Simulation summary

At the GGA-PBEsol level, Hg$_{2}$MgTe$_{3}$ (Cmc2$_{1}$) shows a ΔE$_{f}$ of -0.36 eV/atom. At the PET-OMat-S+D3(BJ) (machine-learned potential) level, Cs4BeAs2 (R-3m) shows a softest optical mode frequency at q = 0 (negative if unstable) of 33.36 cm-1, a κ$_{l}$,avg (300 K) of 0.535 W/m-K, a κ$_{L}$ perpendicular to c at 300 K of 0.542 W/m-K, a κ$_{L}$ along the c axis at 300 K of 0.521 W/m-K and an average κ$_{L}$ at 300 K (isotopically pure) of 0.535 W/m-K. At the GGA-PBEsol level, ordered ScSb$_{0.25}$As$_{0.75}$ (Pm$\bar{3}$m) shows a Hill-averaged shear modulus G$_{H}$ of 49.83 GPa, a VRH-averaged elastic modulus E of 125.1 GPa, a Γ-point frequency of the computational cell's topmost phonon branch of 295.0 cm-1, an E$_{mix}$ (ref. ScSb and ScAs, both Fm$\bar{3}$m) of 50.99 meV/atom, a ν$_{H}$ of 0.255 and a longitudinal acoustic velocity (polycrystalline average) of 5.412 km s⁻¹. At the HSE level, InIr$_{2}$Ge (P4/mmm) shows a calculated band gap of 0.00 eV. At the DFT-LDA level, SrSnF6 (R-3m) shows a volume of 12.9 A^3/atom. At the r²SCAN level, ordered Ga$_{0.75}$Al$_{0.25}$P$_{0.25}$Sb$_{0.75}$ (Cm) (+1% biaxial strain in the (010) plane) shows a volume of 27.0 A^3/atom. At the GGA-PBEsol level, zinc-blende BeS (F$\bar{4}$3m) (-0.5% biaxial strain in the (111) plane) shows a softest optical mode frequency at q = 0 (negative if unstable) of 578.2 cm-1, a κ$_{l}$,avg (300 K) of 191.2 W/m-K, a κ$_{L}$ perpendicular to c at 300 K of 190.3 W/m-K, a κ$_{L}$ along the c axis at 300 K of 193.0 W/m-K and an average κ$_{L}$ at 300 K (isotopically pure) of 213.1 W/m-K. At the PET-OMat-S (machine-learned potential) level, Ag$_{3}$Ir (Cmmm) shows a volume of 16.6 A^3/atom.